Computed values

hybrid DFT (HSE06) gives Li3Ca2MoO6 in #12 a calculated band gap of 1.8 eV.
hybrid DFT (HSE06) gives Cs2KScAt6 in #225 a calculated least direct gap of 3.11 eV, a calculated band gap with spin-orbit coupling of 2.56 eV and a calculated least direct gap with spin-orbit coupling of 2.57 eV.
DFT (r2SCAN) gives RbZn2(SeO3)2(OH) in P-1 a distance to the next valence band of 0.01 eV.
DFT (r2SCAN) gives SnRuSbO6 in #102 a field gradient Vzz (Sn) of 5.89 ×10²¹ V/m², a field gradient's asymmetry (Sn) of 0.45, a field gradient Vzz (Ru) of -16.5 ×10²¹ V/m², a field gradient's asymmetry (Ru) of 0.41, a quadrupole coupling size (Ru) of 183 MHz and a highest NQR line (Ru) of 53.2 MHz.
DFT (r2SCAN) gives Ni5Rh2Zn in Fmmm a magnetisation of 0.62 T and a spin polarisation at Fermi level of -41 %.
r2SCAN+rVV10 predicts that K4ZnP2 in R-3m has a shear modulus of 9.0 GPa, a Young's modulus of 23.3 GPa, a Poisson ratio of 0.30, a density of 2.01 g/cm³, a hydrostatic bulk modulus of 19.4 GPa and a universal anisotropy index of 1.6.
r2SCAN+U gives SrNbV2O8 in #164 a magnetic moment of 0.1 μB per atom.
r2SCAN+rVV10 predicts that Rb3MgGe2Br9 in #164 has a nearest neighbours (Mg–Br) of 2.65 Å, a nearest neighbours (Ge–Br) of 2.71 Å and a nearest neighbours (Rb–Br) of 3.78 Å.
DFT (r2SCAN) gives Sr2Mg5Ag4 in #71 a nearest neighbours (Mg–Ag) of 2.77 Å and a nearest neighbours (Sr–Ag) of 3.14 Å.
DFT (r2SCAN) predicts that Mg4Zn3Ga in R-3m has an interband ε2 (3 eV) of 11 and an interband ε2 (5 eV) of 1.4.
r2SCAN+rVV10 gives Ba2GaTiSe5 in #36 an energy above hull of 27 meV/atom, a cohesive energy of 4.54 eV/atom and a density of 5.31 g/cm³.
r2SCAN+U gives Li2Mn(CO3)(SO4) in P21/m an electron mass (along b) of 0.70 m_e, an electron mass (at 2° from a) of 0.75 m_e and an electron mass (at 2° from the normal to the ab plane) of 0.84 m_e.
DFT (r2SCAN) predicts that TiNbSb in #139 has a quadrupole coupling size (Nb) of 77.5 MHz, a highest NQR line (Nb) of 12.9 MHz, a field gradient Vzz (Sb) of -2.56 ×10²¹ V/m², a field gradient's asymmetry (Sb) of 0.13, a quadrupole coupling size (Sb) of 33.6 MHz and a highest NQR line (Sb) of 10.0 MHz.
r2SCAN+rVV10 predicts that ordered Cs0.5K0.5Cl in #166 has a mean Bader basin volume (Cs) of 38.9 Å³, a mean Bader basin volume (K) of 22.0 Å³ and a mean Bader basin volume (Cl) of 39.4 Å³.
DFT (r2SCAN) predicts that Tc2Al in I4/mmm has a nearest neighbours (Tc–Tc) of 2.59 Å and a nearest neighbours (Tc–Al) of 2.64 Å.
DFT (r2SCAN) gives TlSm2F7 in #65 a formation energy of -3.9 eV per atom.
r2SCAN+rVV10 predicts that C11H13N5O4 in P21 has a distance to the next valence band of 0.00 eV.
DFT (r2SCAN) predicts that Mg3RuRh2Sn3 in P-62m has a nearest neighbours (Ru–Sn) of 2.70 Å, a nearest neighbours (Rh–Sn) of 2.71 Å and a nearest neighbours (Mg–Rh) of 2.86 Å.
r2SCAN+rVV10 gives K3CeSn2Se6 in #12 a mean Bader basin volume (K) of 21.7 Å³, a mean Bader basin volume (Ce) of 20.0 Å³, a mean Bader basin volume (Sn) of 22.1 Å³ and a mean Bader basin volume (Se) of 37.3 Å³.
DFT (r2SCAN) predicts that TiV2Fe3 in #123 has a bulk modulus of 116 GPa.
r2SCAN shifted to the HSE06 gap gives Ag2AsOF5 in #44 a refractive index at long wavelengths of 1.54, an electronic permittivity of 2.37, a refractive index at 589 nm of 1.56, a birefringence at long wavelengths of 0.034, a birefringence at 589 nm of 0.039 and a Abbe number of 38.
r2SCAN+rVV10 gives Cs13Nb2In6As10 in P-1 an electron density of states mass of 3.7 m_e, an effective density of conduction states at 300 K of 1.8e+20 per cm³, a distance to the next conduction band of its spin of 0.17 eV, a distance to the conduction bottom of the other spin of 0.19 eV, a hole mass of 8.6 m_e and a hole density of states mass of 3.5 m_e.
DFT (r2SCAN) predicts that La2CoPt3As4 in #115 has a sizes of spin moments (with spin-orbit coupling, Co) of 1.67 μB and a net spin moment (with spin-orbit coupling) of 1.50 μB per formula unit.
r2SCAN+rVV10 predicts that C6H4Cl5NSTe2 in #2 has an energy above hull of 222 meV/atom, a cohesive energy of 4.16 eV/atom, a density of 2.76 g/cm³ and a formation energy with spin-orbit coupling of -0.211 eV/atom.